Simulation summary

CuHg2AlS4 (I-42m), wavelength: 940, thickness: 600, diameter: 5, bias: 1.2, gap: HSE06, bands: hse06
functional: a photodiode's simulation (drift-diffusion, with HSE06's gap and carriers and r²SCAN's spectrum)
remark: for evenly absorbed light, since the calculation absorbs none
photodiode bandwidth: 1.24 GHz
saturation current density: 501.7 A/cm²